First-principles data

Compound	Space group	Method	Result
SrLaMnFeO6	Cm	r²SCAN+U	mean Bader basin volume (Sr) 15.0 Å³; mean Bader basin volume (La) 17.3 Å³; mean Bader basin volume (Mn) 6.6 Å³; mean Bader basin volume (Fe) 7.0 Å³; mean Bader basin volume (O) 11.7 Å³
MgRhGa2	Cmcm, No. 63	r2SCAN	mean Bader basin volume (Mg) 5.9 Å³; mean Bader basin volume (Rh) 22.1 Å³; mean Bader basin volume (Ga) 17.5 Å³
LaSn	Cmcm, No. 63	r2SCAN	mean Bader basin volume (La) 27.0 Å³; mean Bader basin volume (Sn) 37.4 Å³
C13H18N4O3S	P-1, No. 2	r²SCAN+rVV10	mean Bader basin volume (C) 8.8 Å³; mean Bader basin volume (H) 5.7 Å³; mean Bader basin volume (O) 16.0 Å³; mean Bader basin volume (N) 12.1 Å³; mean Bader basin volume (S) 32.0 Å³
LaGaSb2	P6/mmm	r²SCAN+rVV10	mean Bader basin volume (La) 22.9 Å³; mean Bader basin volume (Ga) 19.3 Å³; mean Bader basin volume (Sb) 33.5 Å³
Pd3Zn	Pmmn, No. 59	r2SCAN	mean Bader basin volume (Pd) 15.7 Å³; mean Bader basin volume (Zn) 11.2 Å³
Mn2ScTaO6	P21/c, No. 14	r²SCAN+U	mean Bader basin volume (Mn) 10.3 Å³; mean Bader basin volume (Sc) 8.2 Å³; mean Bader basin volume (Ta) 8.8 Å³; mean Bader basin volume (O) 12.6 Å³
AuSH	Aem2	r²SCAN+rVV10	mean Bader basin volume (Au) 25.8 Å³; mean Bader basin volume (H) 5.2 Å³; mean Bader basin volume (S) 22.5 Å³
NiGaGe	R-3m, No. 166	r2SCAN	mean Bader basin volume (Ni) 13.4 Å³; mean Bader basin volume (Ga) 14.6 Å³; mean Bader basin volume (Ge) 16.6 Å³
Hf3ZrC2Sb2	P3m1, No. 156	r2SCAN	mean Bader basin volume (Hf) 13.4 Å³; mean Bader basin volume (Zr) 13.8 Å³; mean Bader basin volume (C) 15.0 Å³; mean Bader basin volume (Sb) 28.0 Å³
Sc2MgAg6	C2/m, No. 12	r2SCAN	mean Bader basin volume (Sc) 11.5 Å³; mean Bader basin volume (Mg) 6.4 Å³; mean Bader basin volume (Ag) 22.8 Å³
VRh3	Pm-3m, No. 221	r2SCAN	mean Bader basin volume (V) 9.1 Å³; mean Bader basin volume (Rh) 14.9 Å³